Simulation summary

[DFT-r2SCAN] monoclinic HfO2 in P2_1/c, nearest-neighbor Va_O–F_O pair, in the energetically most favorable arrangement on its migration route (remark: the pair may not be bound; a rival form or path lies close; not checked against measurements): minimum eigenvalue of the elastic dipole tensor P(q = +3), electron chemical potential at the VBM (positive for a defect that expands the host) = -8.2 eV, middle of the three eigenvalues of the elastic dipole P, charge state q = +3, Fermi level pinned at the VBM, P > 0 for expansion = 2.6 eV, maximum principal elastic dipole, charge +3, EF − E_VBM = 0 (positive for expansion) = 8.8 eV
[ωB97M-V/SMD//B3LYP-D4] the first transition state in the aqueous cleavage of the Si-C bond of Si(OH)2F-CH3 (a cluster model of a low-k organosilicate) by OH⁻, 3 further explicit waters, etchant at 1 mol/L, associative path; at this point: Si-O forms and H transfer: Wiberg bond order (WBO) of the silicon–carbon bond to the leaving group = 0.78, intrinsic atomic orbital (IAO) charge on the Si center = 1.86 e, IAO charge q(C) of the leaving atom = -0.94 e, Wiberg bond index of the forming Si–O bond = 0.17
[DFT-PBEsol] Mg-doped monoclinic Hf0.5Zr0.5O2 (P21/c) with Mg on 6.25% of cation sites and charge-compensating vacancies on 3.12% of O sites, stress-free, Hf15Zr15Mg2O62 SQS supercell, one configuration (remark: not checked against measurements): short lattice constant of the pseudocubic cell = 5.120 Å, intermediate pseudocubic lattice parameter = 5.162 Å, longest pseudocubic lattice parameter = 5.284 Å
[r2SCAN+rVV10//rev-vdW-DF2] cyclo[C(CH2CH3)CH2CH2CH2CH] adsorbed on Ru(10-15) (remark: the same calculation in rev-vdW-DF2 missed its lab check): adsorption energy E_ads (negative = bound) = -2.58 eV, formation energy w.r.t. CH4(g) + H2(g) = 4.08 eV
[DFT-HSE06] zinc-blende GaSb in F-43m, interstitial H, in its lowest form at each charge (remark: not checked against measurements): relaxation volume at charge +1, Fermi level at the top of the valence band = 16.0 Å^3, relaxation volume of the defect with charge +1, electron chemical potential at the CBM = 40.5 Å^3, change in formation energy per unit tensile biaxial strain in the (001) plane for charge state +1 with the Fermi level at the valence band maximum = -62 meV/%, dE_f/dε for uniaxial stress ∥ [110] (ε > 0 in tension, q = +1, EF = E_VBM, min. over orientations) = -39 meV/%, formation energy change per unit tensile strain under [110] uniaxial stress, highest value over orientations, q = +1, EF at the valence band maximum = -21 meV/%
[r2SCAN+rVV10] vacuum-separated ZrO2 (100) slab containing 8 cation planes and constructed from the tetragonal structure (space group P42/nmc), indices for (a, b, c) = (3.6, 3.6, 5.2) Å, 1 HF(ads) per 37 Å² on each side (remark: not checked against measurements): in-plane surface stress τ in the direction of the 5.20 Å cell vector (positive in tension) = -1.34 N/m, surface stress τ transverse to the 5.20 Å unit-cell edge (τ > 0 tensile) = 2.95 N/m, magnitude of the surface shear stress along the 5.20 Å cell edge = 0.48 N/m
[DFT-PBEsol] Mo in Im-3m, F interstitial at the 1/2⟨111⟩ 71° mixed dislocation, 1/2⟨111⟩(110) slip system, dislocation line along ⟨111⟩, one defect every 8.1 Å along the dislocation: dNN(F) at the dislocation core = 2.13 Å, Löwdin Q(F), core site = -0.40 e, distance from the dislocation core center to the most stable site = 2.0 Å, excess Voronoi volume of the lowest-energy site, evaluated in the undecorated dislocation core = 6.2 %
[rev-vdW-DF2] solid GeH4, molecular crystal, space group P212121, 4 formula units per primitive cell (remark: this method missed its lab check on differences between like compounds; melting and decomposition are ignored; this functional's sublimation energies depend on the pseudopotentials): decimal logarithm of the saturated vapour pressure in Pa at -175 °C = 2.3, decimal logarithm of the saturated vapour pressure in Pa at -125 °C = 5.3, decimal logarithm of the saturated vapour pressure in Pa at 25 °C = 8.1, temperature giving 1 Torr saturation vapor pressure over the solid = 97 K
[r2SCAN+rVV10] SiMe4 adsorbed on bare amorphous InGaZnO4, molecularly adsorbed at 0.86 per nm² (remark: one small patch, and a learned potential made the glass): minimum C-Zn distance between adsorbate C and surface Zn = 2.47 Å, largest Δd(Si-C) on adsorption = 0.028 Å
[harmonic transition-state theory on optB88-vdW//rev-vdW-DF2] c-[CCCH2CHCHCHCH2CH]* + O* → c-[CCCH2CHCHCCH2CH]* + OH* on Rh(211) (remark: the same calculation in rev-vdW-DF2 missed its lab check on barriers): 200 °C forward rate constant per site at unit coverages, log10(k/s⁻¹) = -7.6, 300 °C forward rate constant per site at unit coverages, log10(k/s⁻¹) = -4.0, 400 °C forward rate constant per site at unit coverages, log10(k/s⁻¹) = -1.5, log10 kb (s⁻¹ per site, unit coverages) at 300 °C = -1.8
[r2SCAN+rVV10] polar orthorhombic (Pca2_1) HfO2, Gd on 6.25% of cation sites, Si on 3.12% of cation sites, compensating O vacancies on 1.56% of O sites, stress-free, Hf29Gd2SiO63 SQS supercell, one configuration (remark: not checked against measurements): unit-cell dimension a = 5.243 Å, b-axis lattice parameter = 5.042 Å, lattice parameter c = 5.072 Å
[ωB97M-V/SMD//B3LYP-D4] aqueous-phase reaction of Sb(OH)2(OSb(OH)2) with H2O to give two molecules of Sb(OH)3, undissociated species, c = 1 mol/L, pure H2O as implicit solvent only (remark: checked against only a few measurements): free energy of reaction ΔGr (T = 25 °C) = -3.6 kJ mol⁻¹, ΔE_rxn (electronic) = 27.9 kJ mol⁻¹
[ωB97M-V//ωB97X-D3(BJ)] reactant complex of the gas-phase reaction HfCpCl3 + Si(OH)(OSiH3)3 → Hf(OSi(OSiH3)3)CpCl2 + HCl, singlet; second reactant: a molecular model of a lone silanol; surface modeled: silica (remark: not checked against measurements): enthalpy change from the free reactants at 298 K = -65.3 kJ mol⁻¹
[rev-vdW-DF2] SiI2CH2CHCH2(ads) → CH2CHCH2(ads) + SiI2(ads) on IrSi(011) with Si termination, axes b < a < c: carbon-silicon distance in the activated complex (bond being broken) = 2.78 Å, rigid-slab imaginary frequency at the first-order saddle point, given as a positive number = 195 1/cm, transition-state net Bader charge of the adsorbate = -0.04 e, zero-point vibrational energy correction to the forward reaction barrier = -0.06 eV
[scalar-relativistic LDA] He–Co pair (neutral atoms, isolated), zero of energy at infinitely separated atoms, lowest electronic state obtained (remark: not checked against measurements): V(r = 2 Å) = 0.083 eV, V(r = 2.2 Å) = 0.039 eV, V(r = 2.4 Å) = 0.013 eV, V(r = 2.6 Å) = -0.004 eV, V(r = 2.8 Å) = -0.013 eV
[rev-vdW-DF2] the reaction TiNF* → TiN* + F* on N/Ti-terminated TiN(100) (remark: this method puts whole depositions too far uphill): reaction energy relative to isolated adsorbed species, without coadsorbate interactions = 0.97 eV